First-principles data

* otherwise bromine-terminated Si(001) 2x1 surface, reaction B2H6(g) → BH3* + BH3(g) (dissociative adsorption) at the two atoms of one dimer (bare Si and bare Si), cell cross-section 2.36 nm² parallel to the surface: r2SCAN+rVV10 (remark: not checked against measurements) adsorption energy prior to reaction, negative for binding -0.45 eV, reaction energy ΔE, separated reactants → separated products -0.15 eV
* SiO2(101) surface (α-cristobalite) bearing 4.9 OH/nm² as single silanols, reaction O-WF5* + SiH4 → O-WHF4* + SiH3F (ligand swap with a co-reactant; following O-H* + WF6 → O-WF5* + HF; the grafted W is bonded to one O of the surface), cell cross-section 1.63 nm² parallel to the surface: HSE06-D3(BJ)//r2SCAN+rVV10 (remark: not checked against measurements) adsorption energy prior to reaction, negative for binding -0.32 eV, reaction energy ΔE, separated reactants → separated products 0.33 eV, reaction energy at the most stable site found, from separated reactants to separated products 0.41 eV, reaction energy from separated reactants to adsorbed products, before desorption 0.13 eV, energy needed to release the adsorbed product into the gas phase 0.21 eV
* hydrogen-passivated silicon (110) surface outside the reaction site, reaction AsH3(g) → AsH2* + H* (dissociative adsorption; AsH2 goes to the Si atom and H to the Ge atom) at two bonded surface atoms (bare Si and bare Ge), cell cross-section 1.25 nm² parallel to the surface: r2SCAN+rVV10 (remark: not checked against measurements) adsorption energy prior to reaction, negative for binding -0.80 eV, reaction energy relative to the separated reactants -2.13 eV